| Crystal | Space group | System | Theory | Remark | Result |
|---|---|---|---|---|---|
| OH-terminated amorphous InGaZnO$_{4}$ (6.9 OH nm⁻²) | - | band of the antisymmetric Zn-O stretch of O bonded to Hf and two Zn (one mode per cell) at the reacting site before the step O-H* + O-HfCl3* → (O)2HfCl2* + HCl (earlier: HfCl4 binds at O-H and loses Cl as HCl), slab model with a cell area of 1.2 nm² | DFT-PBEsol | one small patch, and a learned potential made the glass | mean length of the bonds involved in the stretch 1.964 Å |
| As vacancy near the Al$_{2}$O$_{3}$/cation-terminated In$_{0.5}$Ga$_{0.5}$As(001) interface | - | interface 1, upper (001) surface of In$_{0.5}$Ga$_{0.5}$As, cation-terminated, adjoining Al$_{2}$O$_{3}$: site 4.9 Å within In$_{0.5}$Ga$_{0.5}$As, bonded to 2 Ga + 2 In | HISS | one site in one model; one charge is only metastable; the defect moves or rebonds away from this site; the same calculation in HSE06 missed its lab check | (-1/-3) charge transition level above the VBM of In$_{0.5}$Ga$_{0.5}$As 1.33 eV |
| amorphous In-Zn-O with In:Zn = 1:1 | - | Zn atom (neighbours O at 1.96, 1.99, 1.99 and 2.08 Å; nearest metal Zn at 2.94 Å; 2.26 Å from the defect) at an O vacancy (charge +2; the missing O was bonded to 2 In and 2 Zn; nearest metals In at 2.2 Å, Zn at 2.3 Å, Zn at 2.5 Å, In at 2.7 Å and Zn at 2.9 Å) | DFT-r2SCAN | such values missed their lab check; a learned potential made the glass; includes a lasting rearrangement of the glass | ⁶⁷Zn quadrupole coupling C_Q (eQV_zz/h) 18.1 MHz; asymmetry parameter η of the electric field gradient tensor 0.53 |
| monoclinic O$_{2}$Zr | P2$_{1}$/c, #14 | N atom occupying an O lattice site complexed with a Ca atom occupying a Zr lattice site, most stable geometry for each charge state | DD-r²SCAN | not checked against measurements | trace of the relaxation volume tensor for q = +1, E$_{F}$ at the VBM 11.3 Å3; trace of the relaxation volume tensor for q = +1, E$_{F}$ at the CBM 11.6 Å3 |
| thermal ALD of ZrSi2 on Si-terminated ZrSi2(021) (axes c < a < b) from Zr(CH3O)(MeCp)2(CH3), then SiCl4, then H2 | - | doses: 10 Pa for 2 s then 100 Pa for 10 s then 100 Pa for 10 s, with 5 s purges | a mean-field microkinetic model on RPBE//rev-vdW-DF2 (worse than guessing on published processes) | this model missed its lab check; the model has no sink for the precursor's carbon, so any that stays limits growth; some by-products' volatility is assumed; no growth of ZrSi2, with solid SiC favoured; that may be false, as this functional puts deposition too far uphill | net Si loading per cycle at T = 300 °C 0.00 atoms/nm²; net Zr loading per cycle at T = 300 °C 0.00 atoms/nm²; net Si loading per cycle at T = 400 °C 0.00 atoms/nm²; net Zr loading per cycle at T = 400 °C 0.00 atoms/nm² |
| amorphous In-Zn-O with In:Zn = 1:3 | - | O atom (bonded to 2 In and 2 Zn; 3.21 Å from the defect) at an O vacancy (charge 0; the missing O was bonded to 2 In and 1 Zn; nearest metals Zn at 1.2 Å, In at 1.9 Å, In at 2.1 Å, Zn at 3.2 Å and Zn at 3.4 Å) | HSE06 on r²SCAN geometries | such values missed their lab check; a learned potential made the glass | electric quadrupole coupling constant C_Q of the O-17 nucleus -3.52 MHz |
| monoclinic HfO2 | P21/c | S on O's site next to S on O's site, charge +2, on the O site with 3 Hf at 2.04 to 2.14 Å, atom: Hf with 6 O at 2.01 to 2.86 Å and 2 S at 2.42 to 2.49 Å, 2.4 Å from the defect | HSE06 ΔSCF on r²SCAN geometries | such values missed their lab check, which had only other elements; the frozen core may make Hf's shifts 10 to 20% too large | Hf 4f binding energy shift with respect to the pristine bulk 0.16 eV |
| intermediate state in Zn-S bond cleavage by HCl(aq) in ZnS modeled as the cluster Zn(OH)(H$_{2}$O)$_{2}$-SH | - | 3 further explicit waters, etchant at 1 mol/L, its parts already together, a path on which the metal first binds the new group; at this point: with the bond whole and a new group other than water on the metal | ωB97M-V/SMD//B3LYP-D4 | - | Wiberg bond order between the central Zn and the leaving S 0.33; IAO partial charge of the central Zn 1.44 e; leaving S atom charge (IAO) -0.78 e; Wiberg bond index of the newly formed Zn–Cl bond 0.24 |
| a free-standing (001) film of 6 cation layers cut from polar orthorhombic (Pca21) Hf0.5Zr0.5O2 | - | polar axis c, Hf and Zr in alternate planes, 1×2 cell, with 2 × (OH⁻ added on the positive face and H⁺ added on the negative face), doped with 2 In for Hf and 1 O vacancy per 53 Å² cell, dopants in the outermost cation layer at the polarization's negative face | r²SCAN+rVV10 | this method missed its lab check; includes a lasting rearrangement of the host; includes a rearrangement of a face with the dopants in the middle | E$_{seg}$(In) vs. slab center, negative means segregation is favored -0.488 eV per In |
| amorphous In-Ga-O with In:Ga = 1:2 | - | O atom (bonded to 2 In and 1 Ga; 3.29 Å from the defect) at an O vacancy (charge 0; the missing O was bonded to 2 In and 1 Ga; nearest metals Ga at 1.6 Å, In at 1.7 Å, In at 2.7 Å, In at 2.9 Å and Ga at 3.4 Å) | DFT-r2SCAN | such values missed their lab check; a learned potential made the glass | electric quadrupole coupling constant C_Q of the O-17 nucleus 5.78 MHz; asymmetry parameter η of the electric field gradient tensor 0.62 |
| AlCl3 on Al/Ru-terminated RuAl(110) | - | - | optB88-vdW//rev-vdW-DF2 | the same calculation in rev-vdW-DF2 missed its lab check | surface binding energy of the adsorbate, E$_{b}$ (negative if bound) -2.28 eV; formation energy referenced to solid Al and gas-phase HCl and H$_{2}$ -5.56 eV |
| Ni | Fm-3m, #225 | free-standing 0.73 nm thick (110) film, 6-layer slab | r²SCAN on rescaled PBEsol geometries | - | density of states at the Fermi level 0.947 states/(eV atom) |
| Hf(N(CH3)2)(NH3)Cp adsorbed on Hf/N-terminated HfN(100) | - | - | RPBE//rev-vdW-DF2 | the same calculation in rev-vdW-DF2 missed its lab check | formation energy w.r.t. Hf(s) + CH$_{4}$(g) + NH$_{3}$(g) + H$_{2}$(g) 7.83 eV |
| non-polar orthorhombic (Pbcn) Hf0.5Zr0.5O2 with Sc on 6.25% of the cation sites and Cl on 3.12% of the anion sites | - | stress-free, one quasi-random Hf15Zr15Sc2O62Cl2 cell | DFT-r2SCAN | not checked against measurements | shortest cell edge in the pseudocubic setting 4.969 Å; intermediate-length cell edge in the pseudocubic setting 5.252 Å; maximum pseudocubic lattice parameter 5.771 Å |
| ZrO$_{2}$ + 6.25 at.% Ga + 6.25 at.% V (cation basis), orthorhombic Pbca, antipolar | - | no applied stress, one SQS realization with cell contents Zr$_{28}$Ga$_{2}$V$_{2}$O$_{64}$ | HSE06 on r²SCAN+rVV10 geometries | not checked against measurements | computed band gap E$_{g}$ (counting any defect levels) 3.20 eV |
| zincblende BP | F-43m, #216 | Sb atom occupying a B lattice site, electrically neutral | PBEsol (partly with r²SCAN force constants) + T-matrix | not checked against measurements; rough, as its electronic state depends on the k-points | first (lowest) phonon-scattering resonance frequency, from phase shifts, whether sharp or broad 2.2 THz |